When a (110) slab of Ti<sub>2</sub>FePtSb<sub>2</sub> [#122] (6.4 Å thick film) is calculated with r2SCAN+rVV10, the electron affinity is 4.27 eV.
We ran PBEsol+SOC on the point defect C<sub>O</sub> (next to 2 V) in HfV<sub>2</sub>O<sub>7</sub> [#205] (site fraction 1/28) and found that its total spin magnetic moment of the cell is 2.002 μB and its magnitude of the largest atomic orbital magnetic moment is 0.000 μB.
When the point defect Zn<sub>Pd</sub> in SrRhPdP<sub>2</sub> [#119] (site fraction 1/5) is calculated with DFT-r2SCAN, the density of states N(E) averaged over approximately E<sub>F</sub> ± 0.4 eV is 0.539 states/eV per atom.
When a (11-20) slab of GaPbIO<sub>6</sub> [#149] (7.8 Å thick film) is calculated with BLYP (remark: doubtful: it includes the strain energy of another functional's geometry), the E<sub>surf</sub> is 0.81 J/m².
We ran r2SCAN+rVV10 on ThPbI<sub>2</sub>Br<sub>4</sub> [#9] and found that its direction-averaged hole mass m<sub>h</sub> (harmonic mean) is 0.698 m_e and its mixing energy relative to ThPbI<sub>6</sub> and ThPbBr<sub>6</sub> in the P-31c structure is 3.366 meV per atom.
We ran DFT-r2SCAN on the neutral point defect V<sub>Si</sub> (next to 3 Ge and 1 Si) in Si<sub>2</sub>GeSn [#164] (relative to the pure elements, supercell of 32 atoms) and found that its formation enthalpy is 2.61 eV.
When the neutral point defect V<sub>Cu</sub> (next to 4 Ag and 8 Cu) in AgCu<sub>3</sub> [#123] (32-atom simulation cell, Cu-rich chemical potentials) is calculated with r2SCAN+SOC, the formation enthalpy is 0.86 eV.
We ran rVV10 on Si substituting for Se (site 4 of 4) in 4H-NbSe2 [P-6m2] (12.5% Si) and found that its density of states N(E) averaged over approximately E<sub>F</sub> ± 0.4 eV is 0.672 states/eV per atom.